First-principles data

tetragonal GeO2, complex formed by O-site N and an O vacancy defect (NO–VO), charge +2, spin 1/2, about C2v symmetry, nucleus: Ge with 4 O at 1.76 to 1.88 Å and 1 N at 1.86 Å, 1.86 Å from the atom with the most spin, mean of 2 alike by DD-PBE0 on HSE06 geometries -> ⁷³Ge quadrupolar coupling constant 44.4 MHz, Voronoi spin population of the atom -0.011 electrons
2H-AlN, N-site Ge (GeN), charge +1, spin 1, about Cs symmetry, nucleus: Ge with 4 Al at 2.28 to 2.42 Å, part of the defect and with the most spin by r²SCAN on HSE06 geometries -> ⁷³Ge quadrupolar coupling constant 139 MHz, Voronoi spin population of the atom 0.915 electrons
wurtzite GaN (No. 186), N-site Ge (GeN), charge +2, spin 3/2, about C3v symmetry, nucleus: Ge with 4 Ga at 2.39 to 2.41 Å, part of the defect and with the most spin by DD-PBE0 on HSE06 geometries -> ⁷³Ge quadrupolar coupling constant 0.98 MHz, Voronoi spin population of the atom 1.258 electrons
beta-Ga2O3, complex formed by Ga-site Ge and a Ga vacancy defect (GeGa–VGa), charge 0, spin 1, on the Ga site with 4 O at a mean 1.84 Å and the Ga site with 4 O at a mean 1.84 Å, about C2h symmetry, nucleus: Ge with 6 O at 1.90 to 1.93 Å, part of the defect, 3.72 Å from the atom with the most spin by r²SCAN on HSE06 geometries -> ⁷³Ge quadrupolar coupling constant -13.2 MHz, Voronoi spin population of the atom -0.001 electrons
bixbyite In2O3 (No. 206), complex formed by In-site Ge and O-site N (GeIn–NO), charge +3, spin 1/2, on the In site with 6 O at a mean 2.19 Å, about C1 symmetry, nucleus: Ge with 4 O at 1.84 to 1.93 Å and 1 N at 1.87 Å, part of the defect, 1.87 Å from the atom with the most spin by PBEsol on HSE06 geometries -> ⁷³Ge quadrupolar coupling constant -15.4 MHz, Voronoi spin population of the atom -0.001 electrons
beta-Si3N4, N-site Ge (GeN), charge 0, spin 1/2, on the N site with 3 Si at a mean 1.73 Å, about C3h symmetry, nucleus: Ge with 3 Si at 2.14 Å, part of the defect and with the most spin by r²SCAN on HSE06 geometries (remark: this charge is never the stable one) -> ⁷³Ge quadrupolar coupling constant -105 MHz, Voronoi spin population of the atom 0.542 electrons
alpha-quartz SiO2 (No. 154), complex formed by O-site C and Si-site Ge (CO–GeSi), charge 0, spin 1, about C1 symmetry, nucleus: Ge with 3 O at 1.73 to 1.74 Å and 1 C at 1.85 Å, part of the defect, 1.85 Å from the atom with the most spin by DD-PBE0 on HSE06 geometries -> ⁷³Ge quadrupolar coupling constant 40.3 MHz, Voronoi spin population of the atom 0.034 electrons
Si2N2O (No. 36), Si-site Ge (GeSi), charge -1, spin 1/2, about C1 symmetry, nucleus: Ge with 1 O at 1.89 Å and 3 N at 1.89 to 1.95 Å, part of the defect and with the most spin by PBEsol on HSE06 geometries (remark: this charge is never the stable one) -> ⁷³Ge quadrupolar coupling constant 20.7 MHz, Voronoi spin population of the atom 0.394 electrons
anatase TiO2 (I41/amd), Ge on Ti's site, charge +1, spin 1/2, about Cs symmetry, nucleus: Ge with 6 O at 1.83 to 1.97 Å, part of the defect, 1.97 Å from the atom with the most spin by r²SCAN on HSE06 geometries -> ⁷³Ge quadrupolar coupling constant 12.8 MHz, Voronoi spin population of the atom -0.009 electrons
4H-SiC, complex formed by Si-site Ge and a C vacancy defect (GeSi–VC), 4H polytype, charge +1, spin 1/2, on the hexagonal site of Si and the quasi-cubic site of C, about Cs symmetry, nucleus: Ge with 3 C at 1.95 to 2.01 Å, part of the defect, 3.12 Å from the atom with the most spin by DD-PBE0 on HSE06 geometries -> ⁷³Ge quadrupolar coupling constant -43.3 MHz, Voronoi spin population of the atom 0.141 electrons